{"compound": "Pd₆Ag₃Ge", "space_group": "No. 11", "method": "DFT-r2SCAN", "meta-GGA (r2SCAN) adsorption energy for *H [eV]": -0.58, "meta-GGA (r2SCAN) adsorption energy for *S [eV]": -1.337, "E_ads(H) − E_ads(S) (r2SCAN) [eV]": 0.76}
{"compound": "CuHgTe2", "space_group": "I-42d", "system": "(110) surface, slab: large", "method": "DFT-r2SCAN", "meta-GGA (r2SCAN) adsorption energy for *H [eV]": -0.06, "meta-GGA (r2SCAN) adsorption energy for *S [eV]": 0.17, "E_ads(H) − E_ads(S) (r2SCAN) [eV]": -0.23}
{"compound": "FeCo6Al5", "space_group": "Cmmm", "system": "(010) surface", "method": "DFT-r2SCAN", "meta-GGA (r2SCAN) adsorption energy for *H [eV]": -0.557, "r2SCAN Ead(CO) [eV]": -1.96, "r2SCAN adsorption energy of H relative to that of CO [eV]": 1.41}
{"compound": "SrIr₂O₆(0001) surface", "space_group": "No. 162", "method": "DFT-r2SCAN", "meta-GGA (r2SCAN) adsorption energy for *H [eV]": -1.40, "r2SCAN Ead(CH₃) [eV]": 0.08, "r2SCAN adsorption energy of H relative to that of CH₃ [eV]": -1.48}
{"compound": "ErCu2In", "space_group": "Fm-3m", "system": "(110) surface", "method": "DFT-r2SCAN", "meta-GGA (r2SCAN) adsorption energy for *H [eV]": -0.76, "r2SCAN Ead(CH₃) [eV]": 0.10, "r2SCAN adsorption energy of H relative to that of CH₃ [eV]": -0.87}
{"compound": "MnCoGa(100) surface", "space_group": "No. 129", "system": "slab: large", "method": "DFT-r2SCAN", "meta-GGA (r2SCAN) adsorption energy for *H [eV]": -0.72, "meta-GGA (r2SCAN) adsorption energy for *S [eV]": -2.60, "E_ads(H) − E_ads(S) (r2SCAN) [eV]": 1.88}
{"compound": "Zr₂TiN₂(010) surface", "space_group": "No. 12", "method": "DFT-r2SCAN", "meta-GGA (r2SCAN) adsorption energy for *H [eV]": -1.04, "meta-GGA (r2SCAN) adsorption energy for *S [eV]": -3.88, "E_ads(H) − E_ads(S) (r2SCAN) [eV]": 2.84}
{"compound": "Li₃YCu₈(0001) surface", "space_group": "No. 160", "system": "slab: large", "method": "DFT-r2SCAN", "meta-GGA (r2SCAN) adsorption energy for *H [eV]": -0.63, "meta-GGA (r2SCAN) adsorption energy for *S [eV]": -2.44, "E_ads(H) − E_ads(S) (r2SCAN) [eV]": 1.81}
{"compound": "hexagonal Mn₃Ga(101̄0) surface", "method": "DFT-r2SCAN", "meta-GGA (r2SCAN) adsorption energy for *H [eV]": -0.46, "meta-GGA (r2SCAN) adsorption energy for *S [eV]": -2.22, "E_ads(H) − E_ads(S) (r2SCAN) [eV]": 1.75}
{"compound": "Pd4Se", "space_group": "P-421c", "method": "DFT-r2SCAN", "meta-GGA (r2SCAN) adsorption energy for *H [eV]": -0.60, "meta-GGA (r2SCAN) adsorption energy for *S [eV]": -1.61, "E_ads(H) − E_ads(S) (r2SCAN) [eV]": 1.01}
{"compound": "Li₅FePd₆(001) surface", "space_group": "No. 71", "method": "DFT-r2SCAN", "meta-GGA (r2SCAN) adsorption energy for *H [eV]": -0.65}
{"compound": "CuAsSe(100) surface", "space_group": "No. 62", "method": "DFT-r2SCAN", "meta-GGA (r2SCAN) adsorption energy for *H [eV]": 0.32, "meta-GGA (r2SCAN) adsorption energy for *Cl [eV]": -0.17, "E_ads(H) − E_ads(Cl) (r2SCAN) [eV]": 0.49}